DFT results

## Ti2SiGe in C2/m, (010) surface, 3.7 Å film
MACE-MPA-0 (machine-learned potential) results
remark: doubtful
surface energy: 1.59 J/m2

## polar orthorhombic hafnium dioxide in Pca21, #29
LDA results
calculated band-gap energy: 4.06 eV
lab value: HfO2 (monoclinic, P21/c): band gap = 5.8 eV

## Ni2Pd2GeSi3 in Pm, #6
PET-OMat-S (machine-learned potential) results
formation enthalpy: -0.42 eV atom⁻¹

## corundum-type gallia, As substituting for O, 8.33% As
LDA results
total spin magnetic moment of the cell: 0.986 Bohr magnetons
largest local magnetic moment (spin contribution): 0.295 Bohr magnetons

## Hf2ZrS3Se3, neutral S vacancy (next to 1 Hf and 2 Zr) in a sheet, 27-atom cell
PBE results
calculated width of the largest electronic gap close to E_F: 1.046 eV
calculated energy of the lowest unoccupied state relative to the highest occupied state: 0.000 eV

## wurtzite Si0.5Ge0.5, (11-20) facet, 7.8 Å film, hydrogen-capped
PBEsol results
CBM depth below vacuum: 3.15 eV

## TiRhCoAl in P4mm, #99, (110) facet, 4.2 Å film
RPBE results
electronic DOS in a window of about ±0.2 eV centered on the Fermi energy: 0.758 states/eV per atom

## delafossite AgRhO2 in R-3m
PBE results
calculated lowest direct band-gap energy E_dir: 0.664 eV

## ilmenite-type MgSnO3 in R-3, (11-20) surface, 5.2 Å film
r²SCAN+D3(BJ) results
CBM depth below vacuum: 4.47 eV

## HfTiN in Cmmm, #65, Pb substituting for Ti, 1 in 8
WC results
remark: doubtful: it includes the strain energy of another functional's geometry
substitution energy: 4.77 eV

## sodium nitrite (NaNO2) in Imm2, #44, (100) facet, 8.9 Å film
SevenNet-0 (machine-learned potential) results
surface energy: 0.24 J/m2

## Cu2CdSn in P-6m2, #187, (11-20) facet, 6.3 Å film
PBEsol results
calculated band-gap energy: 0.00 eV